DFT results

* Ba₃O₇Ru₂ in I4/mmm, No. 139: r2SCAN width of the transparency window above the lowest plasmon 0.84 eV, spectral width of the hyperbolic region 0.42 eV, CIELAB chroma 13, CIE L* 47, a* (+ red, − green) -4, colour coordinate b* -13
* Sc8C3OS4 in R-3m: r2SCAN width of the transparency window above the lowest plasmon 0.26 eV, spectral width of the hyperbolic region 0.00 eV, CIELAB chroma 5, CIE L* 64, a* (+ red, − green) -5, colour coordinate b* 0.0
* As₃SY₄ in I4/mmm, No. 139: r2SCAN width of the transparency window above the lowest plasmon 0.26 eV, spectral width of the hyperbolic region 0.00 eV, CIELAB chroma 4, CIE L* 62, a* (+ red, − green) -2, colour coordinate b* -3
* Hf₅N₈Sc₃ in R3̄m, No. 166: r2SCAN width of the transparency window above the lowest plasmon 0.27 eV, spectral width of the hyperbolic region 0.00 eV, CIELAB chroma 47, CIE L* 96, a* (+ red, − green) -15, colour coordinate b* 45
* SrMgN in Cmcm: r2SCAN width of the transparency window above the lowest plasmon 0.42 eV, spectral width of the hyperbolic region 0.83 eV, CIELAB chroma 19, CIE L* 42, a* (+ red, − green) -17, colour coordinate b* -9
* Y4S5 in I4/m: r²SCAN+rVV10 width of the transparency window above the lowest plasmon 0.94 eV, spectral width of the hyperbolic region 0.00 eV, CIELAB chroma 37, CIE L* 34, a* (+ red, − green) 36, colour coordinate b* -8
* Ruddlesden–Popper O₇Rh₂Sr₃: r2SCAN width of the transparency window above the lowest plasmon 0.48 eV, spectral width of the hyperbolic region 0.11 eV, CIELAB chroma 22, CIE L* 65, a* (+ red, − green) -5, colour coordinate b* 21
* Bi₅S₇ in C2/m, No. 12: r2SCAN width of the transparency window above the lowest plasmon 0.00 eV, spectral width of the hyperbolic region 0.00 eV, CIELAB chroma 7, CIE L* 70, a* (+ red, − green) -1, colour coordinate b* -7
* 2H-niobium disulphide: r2SCAN width of the transparency window above the lowest plasmon 0.00 eV, spectral width of the hyperbolic region 0.40 eV, CIELAB chroma 12, CIE L* 58, a* (+ red, − green) 1, colour coordinate b* -12
* SrRu2O8 in R-3: r2SCAN width of the transparency window above the lowest plasmon 2.01 eV, spectral width of the hyperbolic region 0.00 eV, CIELAB chroma 11, CIE L* 51, a* (+ red, − green) 3, colour coordinate b* -11
* MgZr4N5 in R-3m: r2SCAN width of the transparency window above the lowest plasmon 0.10 eV, spectral width of the hyperbolic region 0.60 eV, CIELAB chroma 71, CIE L* 90, a* (+ red, − green) -6, colour coordinate b* 71
* Y2ZrN3 in P-3m1: r2SCAN width of the transparency window above the lowest plasmon 0.62 eV, spectral width of the hyperbolic region 0.00 eV, CIELAB chroma 41, CIE L* 37, a* (+ red, − green) 36, colour coordinate b* -21